Simulation summary

2H ε-gallium(II) selenide, carriers: electrons / PBEsol, with HSE06's band energies / best-axis electron mobility from a full-matrix-element calculation 520 cm²/Vs / electron mobility μe parallel to the basal plane 470 cm²/Vs / μe ∥ c in a uniaxial crystal 520 cm²/Vs / μ(m*_DOS/m0)^(3/2) for electrons 53 cm²/Vs / electron transport relaxation time τe 65 fs / thermopower magnitude at an electron density of 10¹⁸ cm⁻³ from the same model 270 uV/K
PbCdKCs in P21/m, carriers: electrons / PBEsol, with HSE06's band energies / best-axis electron mobility from a full-matrix-element calculation 110 cm²/Vs / μ(m*_DOS/m0)^(3/2) for electrons 60 cm²/Vs / electron transport relaxation time τe 26 fs / thermopower magnitude at an electron density of 10¹⁸ cm⁻³ from the same model 470 uV/K / DOS effective mass m*d of electrons with HSE06 band energies 0.93 m_e